Simulation summary

r²SCAN+U run on triclinic Ce4Pu3O12 (space group P-1, No. 2) finished: mean atomic volume = 15.5 A^3/atom
r²SCAN shifted to the HSE06 gap + spin-orbit coupling run on rhombohedral CsTl2BiBr6 (space group R3, No. 146) finished: refractive index in the long-wavelength limit = 2.06, optical permittivity ε_opt = 4.23, 589 nm refractive index = 2.20, optical birefringence (λ → ∞) = 0.015, birefringence Δn at 589 nm = 0.017, Abbe value = 8.1
r2SCAN run on Fe14RhIr (space group P4/mmm) finished: Rh atomic magnetic moment μ(Rh) = 0.92 Bohr magnetons, Ir atomic magnetic moment μ(Ir) = 0.72 Bohr magnetons
r2SCAN run on orthorhombic Cs2Ga2As2O7 (space group Imm2, No. 44) finished: CBM effective mass = 1.10 mₑ
r2SCAN run on orthorhombic RbTiF5 (space group Imma, No. 74) finished: CBM effective mass = 6.00 mₑ
r2SCAN run on Sr3Zn2In (space group Cmmm) finished: ε′(633 nm) = -7.7, imaginary part of the dielectric function at 633 nm = 12
r2SCAN run on orthorhombic RbSO3F (space group Pnma, No. 62) finished: average Bader volume of Rb = 25.9 Å^3, average Bader volume of S = 3.9 Å^3, average Bader volume of O = 18.2 Å^3, average Bader volume of F = 15.8 Å^3
r²SCAN+rVV10 shifted to the HSE06 gap run on NaLiPb2Cl6 (space group R3) finished: E_onset (direct absorption, α = 1/μm) = 5.22 eV, computed onset energy in excess of the band gap E_g = 0.31 eV, E_onset (direct absorption, α = 10/μm) = 5.23 eV, absorption coefficient at 589 nm from direct transitions = 0.00 per μm, limiting efficiency of a 0.5-micrometre-thick solar cell based on the direct absorption spectrum = 0.0 %
r2SCAN run on orthorhombic NiCu3 (space group Imm2, No. 44) finished: density of states at the Fermi level = 0.49 per eV per atom
r²SCAN+U run on rhombohedral Cs2CeFe2O6 (space group R-3m, No. 166) finished: 3d-projected electron count per Fe site in the occupied bands = 5.7, occupied Fe 3d band center relative to the valence band maximum = -5.38 eV, 2p-projected electron count per O site in the occupied bands = 5.0, occupied O 2p band center relative to the valence band maximum = -2.03 eV
r2SCAN run on orthorhombic SrCaPdAg (space group Amm2, No. 38) finished: hyperbolic bandwidth = 0.00 eV, average interband ε₂ between 800 and 2500 nm = 19
HSE06 run on orthorhombic Sr2ScGeS5 (space group Cmc2_1, No. 36) finished: computed energy band gap = 0.00 eV